| compound | functional | remark | thermochemical onset at 0 K [eV] |
|---|---|---|---|
| electron-induced heterolytic dissociation FeCl(CO)3 → FeCl(CO)2⁻ + CO⁺ in the gas phase | B2GP-PLYP-D3(BJ)//ωB97X-D3(BJ) | not checked against measurements; the double hybrid and the other functionals disagree; a ground state's spin is unsure | 13.55 |
| the gas-phase dissociative ionization e⁻ + BMe2(CH2tBu) → BMe(CH2tBu)⁺ + CH3 + 2 e⁻ | r²SCAN-D4//ωB97X-D3(BJ) | not checked against measurements | 9.79 |
| TaClBr2 + Cl⁺ + 2e⁻ channel in the electron ionization of gas-phase TaCl2Br2 | r²SCAN-D4//ωB97X-D3(BJ) | not checked against measurements; a ground state's spin is unsure | 17.58 |
| SiCl(PH3)⁺ + Cl + 2e⁻ channel in electron ionization of gaseous SiCl2(PH3) | PBE0-D3(BJ)//ωB97X-D3(BJ) | not checked against measurements | 10.80 |